CoAlNO (space group Pmc21)
functional: LDA+U+SOC
remark: not the ground state
net magnetization: 0.75 μ_B/atom